Computed values

According to ωB97X-D3(BJ), gaseous Ni(C2Me2)(CO)3⁻ (doublet, in loosely held pieces, anion of: (2-butyne)tricarbonylnickel) has a shortest Ni–C interatomic distance of 1.772 Å.

According to ωB97X-D3(BJ), gaseous Ni(MeCp)2⁺ (doublet, cation of: bis(methylcyclopentadienyl)nickel) has a minimum Ni–C distance between central atom and ligand of 2.081 Å, a longest Ni–C distance from the central atom to a ligand of 2.123 Å and a MeCp-Ni-MeCp angle of 180 degrees.

At the PBE0-D3(BJ) level, gaseous Ni(MeCp)(allyl) shows a shortest Ni–C bond distance between the central atom and a ligand of 1.918 Å, a largest Ni-C separation between central Ni and a ligand C of 2.156 Å, a q_IAO of the central Ni of 0.88 e and a Bader charge of the central Ni atom of 0.57 e.

According to ωB97X-D3(BJ), gaseous Ni(C2Me2)(CO)3 (name: (2-butyne)tricarbonylnickel) has a minimum Ni–C distance between central atom and ligand of 1.803 Å, a longest Ni–C distance from the central atom to a ligand of 2.193 Å, a minimum bond angle θ(C–Ni–C) of 110 degrees, a max. bond angle C-Ni-C of 112 degrees, a smallest C-Ni-C2Me2 angle of 106 degrees and a largest C-Ni-C2Me2 angle of 111 degrees.